Computed values

formula & space group & case & theory & remark & result \\
\hline
the reaction MoO2I2* → MoO2I* + I* on Mo(321) precovered with 5.4 I per nm² & - & 1.11 nm² cell & harmonic transition-state theory on rev-vdW-DF2 & this method missed its lab check on clean surfaces' barriers; the saddle has no imaginary mode on a rigid slab; the layer rearranges into a higher form than its reference, and a lower one may exist; may be too fast, as any rise to the separated fragments isn't counted & log10 of the unblocked reaction probability per gas-surface encounter at 300 °C (no blocking by the layer) 0.0 \\
adsorbed CH$_{3}$C(CH$_{2}$)NH$_{2}$ on Ni–Si-terminated NiSi(010) (lattice constants ordered b < a < c) & - & - & detailed balance with unit sticking on r2SCAN+rVV10//rev-vdW-DF2 & the same calculation in rev-vdW-DF2 missed its lab check on binding energies & log10 of the thermal desorption rate constant k$_{des}$ in s⁻¹ at 200 °C -10.0; log10 of the thermal desorption rate constant k$_{des}$ in s⁻¹ at 300 °C -4.9; log10 of the thermal desorption rate constant k$_{des}$ in s⁻¹ at 400 °C -1.3 \\
gas-phase dissociation RuH(hfac)(CO)2 → RuH(CO)2 + hfac & - & hfac: hexafluoroacetylacetonato & B2GP-PLYP-D3(BJ)//ωB97X-D3(BJ) & not checked against measurements & bond dissociation energy at 0 K 5.15 eV \\
a-In-Ga-O (cation ratio In:Ga = 3:1) & - & O atom (bonded to 4 Ga at 1.88 to 2.28 Å), quenched structure 6, no defects & LAK on r2SCAN geometries & such values missed their lab check; a learned potential made the glass & oxygen-17 quadrupolar coupling C_Q 1.28 MHz \\
AlN(11$\bar{2}$0) (clean surface) & - & reaction GeH4(g) → GeH3* + H* (dissociative adsorption; GeH3 goes to the N atom and H to the Al atom) at two bonded surface atoms (bare Al and bare N), 1.07 nm² supercell & transition-state theory on r2SCAN+rVV10 & this method missed its lab check on barriers & log10 reaction rate (s⁻¹ per free site, from the gas, 1 Torr, 1100 °C) 1.9; log10 reaction rate (s⁻¹ per free site, from the gas, 1 Torr, 1350 °C) 2.0; log10 reaction rate (s⁻¹ per free site, from the gas, 1 Torr, 1600 °C) 2.2; log10(k/s⁻¹) from the adsorbed state at 1100 °C 9.5; log10(k/s⁻¹) from the adsorbed state at 1350 °C 9.8; log10(k/s⁻¹) from the adsorbed state at 1600 °C 10.0 \\
an N dangling bond (backed by two Si) with added F near the interface of Si3N4 on the polar faces of GaN & - & 5.4 Å into the amorphous Si3N4 from interface 1, the Ga face, (0001), of GaN against Si3N4 & HISS & one site in one model; a lower structure may be missing; the passivant doesn't stay bonded at the defect; the defect moves or rebonds away from this site; the same calculation in HSE06 missed its lab check & thermodynamic charge-state transition energy (-1/-2) from the valence band top of GaN 3.17 eV \\
HZO (HfZrO$_{4}$) & Pc, #7 & N incorporated on the O sublattice, before capture: O site, 2 Hf + 2 Zr at d̄ = 2.19 Å, after capturing an electron: O site, 2 Hf + 2 Zr at d̄ = 2.19 Å, M = 0 μB (q = +5), 1 μB (q = +4), metastable at q = +4 & HISS & it has rearranged away from the named sites; one charge is never the lowest (negative U); an unsure charge correction; the carrier changes its orbital on the way; a lower structure may be missing; the host also self-traps holes; such barriers missed their lab check, and real ones can be far lower & hole capture barrier E$_{b}$ (classical, CCD, initial charge state q = +4) 2.50 eV; Marcus-theory energy barrier to hole capture, initial charge +4 1.70 eV \\
amorphous In-Ga-Zn-O (In:Ga:Zn = 3:2:1) & - & O atom (bonded to 2 In and 2 Ga; to 1 In and 2 Ga without the defect; 3.98 Å from the defect) at an O vacancy (charge +2; the missing O was bonded to 1 In and 2 Ga; nearest metals In at 1.9 Å, Ga at 2.2 Å, Ga at 2.7 Å, Ga at 3.4 Å and Ga at 3.5 Å) & r2SCAN & such values missed their lab check; a learned potential made the glass; includes a lasting rearrangement of the glass; the sign means little, as η is near 1 & oxygen-17 quadrupolar coupling C_Q -3.19 MHz; asymmetry parameter η of the electric field gradient tensor 0.91 \\
cubic scandia & - & Ti interstitial & r2SCAN with HSE06 band edges & a lower state may be missing; a charge may not be stable & q$_{min}$ (lowest stable charge state) -2 e \\
gaseous SnH3(SMe) & - & name: trihydrido(methanethiolato)tin & binary-encounter-Bethe (BEB) theory on G0W0 levels//ωB97X-D3(BJ) & not checked against measurements & electron-impact TICS at 10 eV 0.194 Å²; electron-impact TICS at 12 eV 0.872 Å²; electron-impact TICS at 15 eV 2.79 Å²; electron-impact TICS at 20 eV 6.02 Å²; electron-impact TICS at 30 eV 10.1 Å²; electron-impact TICS at 50 eV 12.6 Å² \\
thermal ALD of TiSi2 on Si/Ti-terminated C54-TiSi2(131) (axes a < b < c) from TiI4, then SiH2I2 & - & doses: 10 Pa for 2 s then 100 Pa for 10 s, with 5 s purges & a mean-field microkinetic model on r2SCAN+rVV10//rev-vdW-DF2 (worse than guessing on published processes) & this model missed its lab check; some by-products' volatility is assumed; saturation is unsure, as dense layers rebuild the surface; no growth of TiSi2; that may be false, as this functional puts deposition too far uphill & net growth per cycle (GPC) of Si at 100 °C 0.00 atoms/nm²; net growth per cycle (GPC) of Ti at 100 °C 0.00 atoms/nm²; net growth per cycle (GPC) of Si at 200 °C 0.00 atoms/nm²; net growth per cycle (GPC) of Ti at 200 °C 0.00 atoms/nm²; net growth per cycle (GPC) of Si at 300 °C 0.00 atoms/nm²; net growth per cycle (GPC) of Ti at 300 °C 0.00 atoms/nm² \\
a-Ga-Zn-O (cation ratio Ga:Zn = 1:1) & - & H atom (neighbours Ga at 1.59 Å (which has 3 O), Zn at 2.18 Å (3 O); nearest O at 2.81 and 2.85 Å) at an O vacancy holding one H (charge -1; as H on metal; the missing O was bonded to 2 Ga and 1 Zn; nearest metals Ga at 1.9 Å, Zn at 2.1 Å, Ga at 2.6 Å, Zn at 3.0 Å and Zn at 3.1 Å) & r2SCAN & such values missed their lab check, which had only other elements; a learned potential made the glass; metals trap two of the electrons & nuclear quadrupole coupling constant C_Q of ²H 0.070 MHz; asymmetry parameter η of the electric field gradient tensor 0.08 \\
gas-phase dissociation V(SiH3)3⁻ (rearranged) → V(SiH3)2⁻ + SiH3 & - & - & ωB97M-V//ωB97X-D3(BJ) & not checked against measurements & energy of dissociation at 0 K 2.34 eV \\
reaction Ru(CH3)Cp(CO)2* → Ru(cyclo[CCHCHCHCH])(CH3)(CO)2* + H* on Ru(0001) precovered with 7.5 CO per nm² & - & surface cell area 1.59 nm² & rev-vdW-DF2 & - & transition-state C–H bond length for the bond being broken 1.52 Å; magnitude of the TS imaginary frequency with the slab atoms held fixed 915 cm-1; net Bader charge of the adsorbate at the transition state -0.73 e; ZPE(TS) − ZPE(reactant state) -0.17 eV \\
atomic I adsorbed on Si-terminated CoSi2(111) precovered with 0.7 iPr-dad per nm² & - & 1.49 nm² cell, iPr-dad: 1,4-diisopropyl-1,4-diazabutadiene & rev-vdW-DF2 & - & d$_{min}$(I–Co), adsorbate I to surface Co 2.68 Å; d$_{min}$(I–Si), adsorbate I to surface Si 2.83 Å \\
zinc-blende CdS & F-43m & interstitial Pd, in the growth that favours it most, with chemical potentials relative to the elements of -0.14 eV for Pd & r2SCAN with HSE06 band edges & a lower state may be missing; not checked against measurements & E$_{f}$(q = +2, E$_{F}$ = E$_{VBM}$) 0.32 eV; E$_{f}$(q = +1, E$_{F}$ = E$_{VBM}$) 0.52 eV; E$_{f}$(q = 0, E$_{F}$ = E$_{VBM}$) 1.48 eV; midgap formation energy 1.48 eV \\
substitutional Rh impurity at a lattice site 2.2 Å beneath the (110) surface of W & - & - & RPBE on rescaled rev-vdW-DF2 geometries & the same calculation in rev-vdW-DF2 missed its lab check on pure metals & substitutional energy of Rh at the W site (μ_Rh and μ_W from the pure solids) 0.78 eV; energy of the impurity at this site relative to the same kind of site 4.4 Å deep (negative means more stable here) -0.03 eV \\
germanium (Ge) & - & Mn interstitial, at the measured lattice, charge +1, spin 2, about C3v symmetry, nucleus: Mn with 10 Ge at 2.46 to 2.89 Å, part of the defect and with the most spin & r2SCAN on HSE06 geometries & not checked against measurements & ⁵⁵Mn NQCC (eQV_zz/h) -42.9 MHz \\
insertion Ti(CH$_{3}$)Cl$_{3}$(g) + SiF$_{2}$(g) → Ti(SiF$_{2}$CH$_{3}$)Cl$_{3}$(g) & - & - & ωB97X-D3(BJ) & - & q$_{Hirshfeld}$(Ti) in the product 0.35 e; q$_{Hirshfeld}$(Si) in the product 0.39 e \\
polar orthorhombic (Pca21) ZrO$_{2}$ with S on 6.25% of the anion sites & - & stress-free Zr$_{32}$O$_{60}$S$_{4}$ supercell, uniform polarization switching through the Pbcm phase, oxygen passing through the cation planes & r2SCAN & the same calculation in r2SCAN+rVV10 missed its lab check; real films switch at far lower fields & forward intrinsic coercive field (maximum-slope estimate from the switching path) 9.5 MV/cm; intrinsic E$_{c}$ from the steepest slope of the path (backward) 9.4 MV/cm \\
rock-salt MgO with 2 Li for Mg and 2 F for O in 16 formula units & - & lowest arrangement found, stress-free, space group Fmmm & HSE06 on r2SCAN+rVV10 geometries & not checked against measurements & calculated E$_{g}$ 6.6 eV \\
the aqueous cleavage of the Si-H bond of Si(GeH3)3-H (a cluster model of SiGe) by HF2⁻ with NH4⁺ & - & 3 further explicit waters, etchant at 1 mol/L, its parts already together, associative path & ωB97M-V/SMD//B3LYP-D4 & this method missed its lab check & electronic energy of the pre-reaction complex with respect to the separated reactants -32.3 kJ/mol; ΔE$_{elec}$ of the intermediate (adduct) vs. separated reactants 11.4 kJ/mol; electronic energy at the second saddle point (breaking Si···H bond, transfer of H) with the separated reactants taken as zero 39.8 kJ/mol; ΔE$_{el}$(separated reactants → product complex) -69.0 kJ/mol \\
parallel bilayer of H-WTe2 on HfS2 midway between AbC AbA and AbC BcB stacking & - & stacking listed bottom to top, anions in uppercase, layers strained to a common in-plane lattice constant & LDA & not checked against measurements; rough, as the gap is nearly or fully closed & energy relative to AbC AbA stacking 26.96 meV per unit cell; d$_{int}$ (distance between the layers' facing atomic planes) 3.178 Å; electrostatic potential offset between vacuum plateaus (top minus bottom) 507.6 mV \\
gaseous MgCp(iPr) & - & name: (cyclopentadienyl)(isopropyl)magnesium & G0W0@ωB97X-D3(BJ)//ωB97X-D3(BJ) & not checked against measurements & binding energy of occupied level 2 counted down from the HOMO, degenerate levels counted once 8.9 eV; binding energy of occupied level 3 counted down from the HOMO, degenerate levels counted once 11.5 eV; binding energy of occupied level 4 counted down from the HOMO, degenerate levels counted once 11.5 eV; binding energy of occupied level 5 counted down from the HOMO, degenerate levels counted once 13.1 eV; binding energy of occupied level 6 counted down from the HOMO, degenerate levels counted once 13.2 eV; binding energy of occupied level 7 counted down from the HOMO, degenerate levels counted once 13.5 eV \\
MgZnO2 & Pmc21 & La on Zn's site, an ordered alloy & r2SCAN & - & Bader charge of the La atom in charge state +1 2.04 e \\
amorphous In-Ga-Zn-O (In:Ga:Zn = 10:1:1) & - & In atom (bonded to 5 O; to 6 O without the defect; 1.91 Å from the defect) at an O vacancy with one H 3.1 Å away (charge -1; as H on metal; the missing O was bonded to 4 In; the metals nearest to the vacant site are In at 1.7 Å, In at 1.9 Å, In at 2.2 Å, In at 3.1 Å and In at 3.7 Å) & r2SCAN & not checked against measurements; a learned potential made the glass; it may ionize in a larger cell; metals trap two of the electrons, and in HSE06 such forms are almost never as stable as charge +1; without the cell's charged background, about 0.2 eV higher per unit of positive charge; with the core hole its sign may differ & initial-state ΔBE(In 1s) vs. the In mean in the defect-free film 0.19 eV; initial-state In 1s core-level shift (CLS) from the same atom's binding energy in the pristine structure 0.20 eV \\
gallium nitride (GaN) & - & complex of Si incorporated on the Ga sublattice and Fe incorporated on the Ga sublattice, charge +1, spin 5/2, about C1 symmetry, nucleus: N with 3 Ga at 1.94 to 1.96 Å and 1 Fe at 1.96 Å, 1.96 Å from the atom with the most spin & r2SCAN on HSE06 geometries & - & ¹⁴N nuclear quadrupole coupling constant -0.72 MHz; Voronoi spin population of the atom 0.197 electrons \\
a Si dangling bond (backed by three O) near the interface of nitrided SiO2 on Si0.75Ge0.25(110) strained to Si & - & 6.1 Å into the amorphous SiO2 from interface 1, total charge 0, reaction: Si• + H2O → Si-OH + H & RPBE + transition-state theory with a kT/h prefactor & one path at one site in one model; the bonds that change differ from those named; only one step of a longer route, starting from an intermediate; the products have a lower arrangement; not checked against measurements & log10 k_−1 (k_−1 in s⁻¹, reverse step, ZPE-corrected) at 125 °C 4.9; log10 k_−1 (k_−1 in s⁻¹, reverse step, ZPE-corrected) at 400 °C 8.4 \\
Si4O5N2 on Si(001) & - & Si atom (bonded to 4 Si at 2.37 to 2.43 Å; 2.9 Å from the defect's centre; 2.1 Å into the Si from the interface) at interstitial H (charge -1; 1.0 Å into the Si from the interface) in a stack & r2SCAN ΔSCF on HSE06 geometries & atoms' shifts narrowly missed their lab check; one small model of the interface; a bond of the stack has broken; the frozen core made Si's shifts 12% too large in test molecules & Si 2p chemical shift relative to the same atom in the absence of the defect -0.48 eV \\
Si$_{40}$O$_{70}$ model of amorphous SiOₓ with x = 1.75 & - & reaction Si-Si + H2 → Si-H + H-Si of one molecule with one Si-Si bond, selected typical bond: 2.35 Å, target Si coordination: 3 O and 1 Si, leaving Si coordination: 3 O and 1 Si, angles to the bond at the leaving atom: 105°, 112°, 116° & transition-state theory on r2SCAN+rVV10 & not checked against measurements; the glass is a bond-switching model; other bonds change too; may be several orders of magnitude too high; no tunnelling or back reaction & log10 rate coefficient (s⁻¹, molecule already at the bond, 25 °C) -37.9; common logarithm of the rate per bond in s⁻¹ at sorption equilibrium with 1 bar of gas at 25 °C -40.7 \\
the reaction PtCl2(CO)2* → PtCl2(CO)* + CO* on Si-terminated PtSi(011) (axes b < a < c) precovered with 5.7 Cl per nm² & - & 1.58 nm² cell & harmonic transition-state theory on RPBE//rev-vdW-DF2 & the saddle has no imaginary mode on a rigid slab; the surface itself rearranges; the layer rearranges into a higher form than its reference, and a lower one may exist; may be too fast, as any rise to the separated fragments isn't counted & log10 of the unblocked reaction probability per gas-surface encounter at 300 °C (no blocking by the layer) -34.4 \\
tetragonal CNTi$_{2}$ & I4$_{1}$/amd, #141 & vacancy-assisted Zr migration, alloy with ordered site occupancy, diffusing atom at a Ti lattice site, forming a pair with a missing Ti atom & r2SCAN & not checked against measurements & vacancy–solute binding energy, positive for attraction 0.15 eV \\